When Cd4SiSe6 [Cc, monoclinic] is calculated with r2SCAN+rVV10, the ΔEf is -0.68 eV/atom.
We ran r2SCAN+rVV10 on Ba3PdO [Pnma, orthorhombic] and found that its ΔEf is -1.35 eV/atom.
When LiAlGeSe4 [I222, orthorhombic] is calculated with r2SCAN+rVV10, the ΔEf is -0.77 eV/atom.
We ran GGA-PBE on cubic antiperovskite Ba3SnO and found that its ΔEf is -1.43 eV/atom.
When BaGa2SiTe6 [C2/c, monoclinic] is calculated with r2SCAN+rVV10, the ΔEf is -0.63 eV/atom.
When GaOCl [Pca21, orthorhombic] is calculated with r2SCAN+rVV10, the ΔEf is -1.80 eV/atom.
We ran r²SCAN on CaNiGe [Pnma, orthorhombic] and found that its ΔEf is -0.57 eV/atom.
When Au2InGa2Sn [R3m, rhombohedral] is calculated with r2SCAN+rVV10, the ΔEf is -0.18 eV/atom.
When Th3Sn2O8 [I4/mmm, tetragonal] is calculated with r2SCAN+rVV10, the ΔEf is -3.35 eV/atom.
When RbLiO [P4/nmm, tetragonal] is calculated with HSE06+D3, the ΔEf is -1.56 eV/atom.
We ran r²SCAN on Zr2CSb2 [P-3m1, trigonal] and found that its ΔEf is -0.68 eV/atom.
When NaHSeO4 [P21/c, monoclinic] is calculated with r²SCAN, the ΔEf is -1.15 eV/atom. Experimentally, NaHSeO4 (phase not stated) has a formation enthalpy of -1.2174 eV/atom (single crystal, 298.15 K, solution calorimetry).
When RbYSe2 [R-3m, rhombohedral] is calculated with r2SCAN+rVV10, the ΔEf is -2.04 eV/atom.
We ran r2SCAN+rVV10 on Sr3Sn4Se7 [Imm2, orthorhombic] and found that its ΔEf is -1.26 eV/atom.
When NiRuP [F-43m, cubic] is calculated with r²SCAN, the ΔEf is -0.59 eV/atom.
When CaCd4Cl10 [R-3m, rhombohedral] is calculated with r2SCAN+rVV10, the ΔEf is -1.69 eV/atom.
When zabuyelite (Li2CO3) [C2/c, monoclinic] is calculated with rev-vdW-DF2, the ΔEf is -2.01 eV/atom. As measured, it has a formation enthalpy of -1215.9 kJ/mol (298 K).
When PbAsO3Cl [P-3, trigonal] is calculated with HSE06+D3, the ΔEf is -1.30 eV/atom.
When Ca2SmRh2 [C2/m, monoclinic] is calculated with GGA-PBEsol, the ΔEf is -0.42 eV/atom.
We ran r2SCAN+rVV10 on Cs2Ru3Rh3As5 [Imm2] and found that its ΔEf is -0.50 eV/atom.
We ran r2SCAN+rVV10 on RbGeI3 [P212121, orthorhombic] and found that its ΔEf is -0.88 eV/atom.
We ran r²SCAN on Hf4IrTl [P4/mmm, tetragonal] and found that its ΔEf is -0.38 eV/atom.
When HgSiF6 [R-3, rhombohedral] is calculated with r²SCAN, the ΔEf is -2.74 eV/atom.
We ran GGA-PBE on CsRh2As2 [I4/mmm, tetragonal] and found that its ΔEf is -0.62 eV/atom.